## Fe5Si (P-3m1), -0.5% biaxial strain in the (0001) plane
WC results
mean density of states in a window of roughly ±0.2 eV centred on EF: 0.764 states/eV per atom
spin polarization P close to the Fermi level: -16.81 %
largest local magnetic moment (spin contribution): 2.359 Bohr magnetons
strain-induced change in total energy: 0.913 meV per atom
avg. in-plane stress (+ = tension): -2.362 GPa

## TaIrCo4 (F-43m), -0.75% biaxial strain in the (001) plane
DFT-PBEsol results
mean density of states in a window of roughly ±0.2 eV centred on EF: 1.658 states/eV per atom
spin polarization P close to the Fermi level: -55.68 %
largest local magnetic moment (spin contribution): 1.222 Bohr magnetons
magnetocrystalline anisotropy energy (MAE, easy axis positive): -0.026 meV per atom
magnetocrystalline anisotropy energy density (positive for an easy axis): -0.348 MJ/m³
orbital moment m_orb of the most strongly magnetic element: 0.051 Bohr magnetons